Calculated properties

trigonal Cd2Sn4Se5Te (P3m1, #156) was studied in SCAN, where its density of states within about 0.4 eV of the Fermi energy equals 0.084 states/eV per atom. K2TaRuO6 (Fm-3m) was studied in BLYP (remark: not the ground state), where its magnetic moment per atom equals 0.14 Bohr magnetons per atom. Within MN12-SX, orthorhombic SrAgAsO4 (Cmcm, #63) (constrained to the CaAgAsO4 lattice) is found to have a calculated smallest valence-to-conduction band gap at the same k-point of 4.051 eV. Within HSE06, orthorhombic Nb (columbium) (Fddd, #70) (at 9 gigapascals) (remark: without LO-TO splitting) is found to have a maximum zone-center phonon frequency (no LO-TO splitting) of 249 cm⁻¹. orthorhombic W2TiMoSe8 (Pmm2, #25) (+0.75% shear deformation between [010] and [100]) was studied in rVV10 (remark: without LO-TO splitting), where its maximum zone-center phonon frequency (no LO-TO splitting) equals 309 cm⁻¹. InAl2PAs2 (Imm2) (at 2 GPa) was studied in MS1, where its calculated smallest valence-to-conduction band gap at the same k-point equals 2.228 eV. Within LDA, orthorhombic V3Ru (Immm, #71) is found to have a density of states within about 0.2 eV of the Fermi energy of 0.628 states/eV per atom and a ⟨vF⟩ of 4.596 10⁵ m/s. Within HSE06, La2CuAsS5 (Ima2) (on the lattice of La2CuSbS5) (remark: without LO-TO splitting) is found to have a maximum zone-center phonon frequency (no LO-TO splitting) of 396 cm⁻¹. tetragonal TiMo7 (P4/mmm, #123) was studied in HISS+SOC, where its calculated band gap equals 0.00 eV. monoclinic Ba2SnS4 (P21/m, #11) was studied in LDA (remark: doubtful: it includes the strain energy of another functional's geometry), where its ΔEf equals -1.53 eV per atom. CaLiLuIn (F-43m) was studied in PBEsol, where its bulk modulus equals 42 GPa. Within mBEEF, Ba2SrLu4O9 (R3) is found to have a ΔEf of -3.50 eV per atom. hexagonal Ti2SbP (P63/mmc, #194) was studied in LDA, where its V/N equals 17.2 Å³/atom. Within PBEsol+SOC, tetragonal GaAl4P5 (I-4, #82) is found to have a hole eff. mass (directional harmonic avg.) of 0.347 m0. Within WC, tetragonal La5YIn2N2 (I4/mmm, #139) is found to have a V/N of 25.7 Å³/atom. Y3Rh2Ag (P4/mmm) was studied in vdW-DF2 (remark: doubtful: it includes the strain energy of another functional's geometry), where its ΔEf equals -0.77 eV per atom.